First-principles data

| Formula | Space group | System | Method | Result |
|---|---|---|---|---|
| TiN | Fm-3m, no. 225 | unsupported nanowire of diameter 1.6 nm with its axis along [100], made, Ti₄₅N₄₅ per period, 90 atoms in total | r2SCAN meta-GGA | proportion of bulk bonds up to 2.54 Å long missing from the unrelaxed as-cut structure 10 %; share of atoms with fewer nearest neighbours than in the bulk (ideal cut) 44 % |
| Pd2Al3 | P-3m1 | free-standing 1.2 nm diameter [2-1-10] nanowire, 30 atoms per repeat, as Al18Pd12 | r2SCAN meta-GGA | proportion of bulk bonds up to 3.08 Å long missing from the unrelaxed as-cut structure 20 %; share of atoms with fewer nearest neighbours than in the bulk (ideal cut) 67 % |